DFT results

CHC adsorbed on Al-terminated γ-TiAl(110) by rev-vdW-DF2 → q_Bader(ads) -2.66 e, adsorption-induced work function change at a coverage of one adsorbate per 1.37 nm² -0.13 eV, highest harmonic vibrational frequency of the adsorbate 2967 cm⁻¹
Si-terminated NbSi₂(101̄2) slab with adsorbed cyclo[CH₂CH₂CHCHCH] by rev-vdW-DF2 → q_Bader(ads) -1.24 e, adsorption-induced work function change at a coverage of one adsorbate per 1.53 nm² -0.52 eV, highest harmonic vibrational frequency of the adsorbate 3002 cm⁻¹
MgCp2 adsorbed on bare Ir(111), undissociated, 0.98 molecules/nm² by r²SCAN+rVV10 (remark: partly dissociated, with a bond stretched by over 18%) → total Bader charge summed over the adsorbate atoms, net of nuclear charge 0.82 e, change in surface work function due to the adsorbate -1.70 eV
HCl on N-precovered Rh(111) (6.0 N/nm²), slab area 1.01 × 10⁻¹⁴ cm² per cell by rev-vdW-DF2 (remark: the layer has a lower arrangement that the search missed) → q_Bader(ads) 0.09 e, ΔΦ (after minus before adsorption) -0.36 eV, highest harmonic vibrational frequency of the adsorbate 2411 cm⁻¹
TaF₅ on the 2×1 Si(100) surface, each dimer half OH- and half H-terminated, with the OH ends all on one side of the row, undissociated, 0.85 molecules/nm² by r²SCAN+rVV10 → total Bader charge summed over the adsorbate atoms, net of nuclear charge -0.14 e, shift in the local vacuum level above the surface upon adsorption 0.72 eV
atomic O adsorbed on fluorinated rutile GeO2(110), with 5.6 terminal F and 5.6 bridging F per nm², coverage of 0.93 nm⁻² by r²SCAN+rVV10 → total Bader charge summed over the adsorbate atoms, net of nuclear charge -0.49 e, shift in the local vacuum level above the surface upon adsorption 0.15 eV, adsorbate spin magnetic moment from Hirshfeld partitioning (absolute value) 0.00 μB
AlCl₄ adsorbed on the Al/Rh-terminated RhAl(110) surface by rev-vdW-DF2 (remark: some starts fell apart, so it may be short-lived) → q_Bader(ads) -0.68 e, adsorption-induced work function change at a coverage of one adsorbate per 1.01 nm² 0.51 eV, highest harmonic vibrational frequency of the adsorbate 555 cm⁻¹
Ru(PhEt) adsorbed on Ru(0001), PhEt: ethylbenzene by rev-vdW-DF2 → q_Bader(ads) 0.20 e, adsorption-induced work function change at a coverage of one adsorbate per 1.02 nm² -1.32 eV, highest harmonic vibrational frequency of the adsorbate 3114 cm⁻¹
adsorbed Ta(NH₂)F₃ on ε-TaN(101̄1) (N termination) by rev-vdW-DF2 → q_Bader(ads) -0.64 e, adsorption-induced work function change at a coverage of one adsorbate per 1.12 nm² -0.14 eV, highest harmonic vibrational frequency of the adsorbate 3446 cm⁻¹
NH adsorbed on fluorinated α-Al2O3(0001), with 15.3 bridging F per nm², coverage 0.73 per nm², intact by r²SCAN+rVV10 (remark: at best metastable, as a reacted form is lower in r2SCAN+rVV10) → total Bader charge summed over the adsorbate atoms, net of nuclear charge 0.01 e, shift in the local vacuum level above the surface upon adsorption 0.19 eV, adsorbate spin magnetic moment from Hirshfeld partitioning (absolute value) 1.97 μB
ZnCl adsorbed on the Co(0001) surface by rev-vdW-DF2 → q_Bader(ads) -0.01 e, adsorption-induced work function change at a coverage of one adsorbate per 0.85 nm² 0.94 eV, highest harmonic vibrational frequency of the adsorbate 406 cm⁻¹
SiHN(C(CH₃)(NCH₃))(CH₃) on a (111)-oriented Ni surface by rev-vdW-DF2 → q_Bader(ads) 0.35 e, adsorption-induced work function change at a coverage of one adsorbate per 0.85 nm² -1.82 eV, highest harmonic vibrational frequency of the adsorbate 3078 cm⁻¹
atomic O adsorbed on bare α-quartz SiO2(0001), closed by siloxane bridges, coverage of 0.70 nm⁻² by r²SCAN+rVV10 → total Bader charge summed over the adsorbate atoms, net of nuclear charge -0.03 e, shift in the local vacuum level above the surface upon adsorption 0.04 eV, adsorbate spin magnetic moment from Hirshfeld partitioning (absolute value) 1.95 μB
AsH3 adsorbed on a free sheet of graphene, coverage 0.77 per nm², intact by r²SCAN+rVV10 → total Bader charge summed over the adsorbate atoms, net of nuclear charge 0.01 e, change in surface work function due to the adsorbate 0.02 eV
CNH₂ adsorbed on the Al/Co-terminated CoAl(110) surface by rev-vdW-DF2 → q_Bader(ads) -0.54 e, adsorption-induced work function change at a coverage of one adsorbate per 0.91 nm² -0.86 eV, highest harmonic vibrational frequency of the adsorbate 3503 cm⁻¹
H₂S/a-InGaZnO₄ with 6.9 surface OH groups per nm², undissociated, 0.86 molecules/nm² by r²SCAN+rVV10 (remark: one small patch, and a learned potential made the glass; the surface is metastable, as it has a lower form; at best metastable, as a reacted form is lower in r2SCAN+rVV10) → total Bader charge summed over the adsorbate atoms, net of nuclear charge 0.01 e, shift in the local vacuum level above the surface upon adsorption 0.13 eV